Simulation summary

| Formula | Symmetry | System | Functional | Remark | Result |
|---|---|---|---|---|---|
| monoclinic HfO2 | P21/c | Os on Hf's site, net spin 2 μB at charge 0 and 1 μB at charge -1 | HISS | such values missed their lab check | Franck–Condon energy E$_{FC}$ in final charge state 0, from the ground-state geometry of initial charge state -1 0.92 eV; S$_{HR}$ in charge state 0, from the geometry of charge state -1 17; energy of the effective phonon mode at charge 0, 1D configuration coordinate for the 0/-1 transition 48 meV; Franck–Condon energy E$_{FC}$ in final charge state -1, from the ground-state geometry of initial charge state 0 0.93 eV; S$_{HR}$ in charge state -1, from the geometry of charge state 0 17; energy of the effective phonon mode at charge -1, 1D configuration coordinate for the 0/-1 transition 47 meV |
| lutetium ruthenium germanide (Lu$_3$Ru$_2$Ge$_3$) | Cmcm | r2SCAN structure, axes a < b < c | PBEsol + Boltzmann transport with a constant mean free path | the same calculation in r2SCAN missed its lab check; so anisotropic that a polycrystal's value can lie far from the mean | ordinary Hall coefficient R$_0$ at 295 K in a weak field parallel to a (negative for electron-like carriers) 5.57 ×10⁻¹⁰ m³/C; ordinary low-field Hall coefficient R$_H$ for B ∥ b at 295 K (negative for electrons) 6.84 ×10⁻¹⁰ m³/C; R$_H$ (ordinary, B → 0, B ∥ c, T = 295 K, negative if electron-like) 8.66 ×10⁻¹⁰ m³/C; direction-averaged ordinary low-field Hall coefficient R$_H$ at 295 K (negative for electrons) 7.03 ×10⁻¹⁰ m³/C |